Ag2GeSTe2 (Cmc2_1)
functional: DFT-HSE06
formation enthalpy: -0.2 eV atom⁻¹

YLuTa2N4 (P-3m1), 1 + 1 superlattice
functional: DFT-r2SCAN
formation enthalpy: -1.7 eV atom⁻¹

BaPt2CuAgAu (Cccm), periodic 1/1 multilayer
functional: PET-OMAD-S (machine-learned potential)
formation enthalpy: -0.3 eV atom⁻¹

Sc6AsPS4 (Pmmn), periodic 2/2 multilayer
functional: DFT-PBEsol
formation enthalpy: -1.9 eV atom⁻¹

VZnGa2 (I-4m2)
functional: MS2
remark: doubtful: it includes the strain energy of another functional's geometry
formation enthalpy: -0.2 eV atom⁻¹

Ta8CuAuGa2 (P42_12), periodic 2/2 multilayer
functional: DFT-PBEsol
formation enthalpy: -0.1 eV atom⁻¹

PbSiGe6C2 (Pmm2), periodic 2/2 multilayer
functional: DFT-PBEsol
formation enthalpy: 0.4 eV atom⁻¹

RbEuO2 (R-3m)
functional: MACE-MPA-0 (machine-learned potential)
formation enthalpy: -2.3 eV atom⁻¹

Ti3In (Pmmn)
functional: MACE-MPA-0 (machine-learned potential)
formation enthalpy: -0.1 eV atom⁻¹

Rh3Sn (Pm-3m)
functional: LAK
remark: doubtful: it includes the strain energy of another functional's geometry
formation enthalpy: -0.2 eV atom⁻¹

Fe4Al3Si (P4/mmm)
functional: DFT (LDA)
remark: doubtful: it includes the strain energy of another functional's geometry
formation enthalpy: -0.5 eV atom⁻¹

CoPb2 (I4/mcm)
functional: DFT-PBEsol
formation enthalpy: 0.3 eV atom⁻¹

AgCuAlGaSe2Te2 (C2), periodic 1/1 multilayer
functional: DFT-r2SCAN
formation enthalpy: -0.5 eV atom⁻¹

WPtRhCo (Pma2), periodic 2/2 multilayer
functional: SevenNet-0 (machine-learned potential)
formation enthalpy: -0.3 eV atom⁻¹

Li2AuSb (F-43m)
functional: DFT (LDA)
remark: doubtful: it includes the strain energy of another functional's geometry
formation enthalpy: -0.6 eV atom⁻¹

TiNiIn (P6_3/mmc)
functional: rMS-RPBEl
remark: doubtful: it includes the strain energy of another functional's geometry
formation enthalpy: -0.3 eV atom⁻¹

Li2TaNbFe2Sn2 (Pmn2_1), periodic 2/2 multilayer
functional: MACE-MPA-0 (machine-learned potential)
formation enthalpy: -0.2 eV atom⁻¹

ZrNbC (P3m1), periodic 3/3 multilayer
functional: DFT-r2SCAN
formation enthalpy: -0.6 eV atom⁻¹

Y2AuPb (P2_1/m)
functional: SCAN
remark: doubtful: it includes the strain energy of another functional's geometry
formation enthalpy: -1.0 eV atom⁻¹

MoWB4 (R3m), 1 + 1 superlattice
functional: SevenNet-l3i5 (machine-learned potential)
formation enthalpy: -0.4 eV atom⁻¹

chalcopyrite AgGaS2 (I-42d)
functional: DFT-HSE06
formation enthalpy: -0.6 eV atom⁻¹
experiment: formation enthalpy = -0.7846 eV/atom (298 K, EMF)

Ti4Fe3Ir (P4/mmm)
functional: DFT (LDA)
formation enthalpy: -0.6 eV atom⁻¹

CoCuNiSi3 (R3m)
functional: DFT-PBEsol
formation enthalpy: -0.3 eV atom⁻¹

YGaSi2 (P4/mmm)
functional: DFT-PBEsol
formation enthalpy: -0.4 eV atom⁻¹

CdTiGa2 (P4/mmm)
functional: DFT-PBEsol
formation enthalpy: -0.3 eV atom⁻¹

V2RuPt (Pmmm), periodic 1/1 multilayer
functional: DFT-PBEsol
formation enthalpy: -0.4 eV atom⁻¹

SrCaPd2Ga (P2), periodic 2/2 multilayer
functional: DFT-r2SCAN
formation enthalpy: -0.7 eV atom⁻¹

BaZrAs2 (P6_3/mmc)
functional: DFT-HSE06
remark: doubtful: it includes the strain energy of another functional's geometry
formation enthalpy: -1.3 eV atom⁻¹

ZrCu2Ag3 (Imm2)
functional: MACE-MPA-0 (machine-learned potential)
formation enthalpy: 0.0 eV atom⁻¹

Zr8NiPtAlGa (P4), 2 + 2 superlattice
functional: SevenNet-l3i5 (machine-learned potential)
formation enthalpy: -0.4 eV atom⁻¹

Cd3Hg3S4Se2 (P1), 2 + 2 superlattice
functional: DFT-PBEsol
formation enthalpy: -0.4 eV atom⁻¹

Sc2C (Fd-3m)
functional: DFT-r2SCAN
formation enthalpy: -0.6 eV atom⁻¹